Calculated properties

[r2SCAN+rVV10] Cs2PdAt6 in Fm-3m: V/N = 42.3 Å³/atom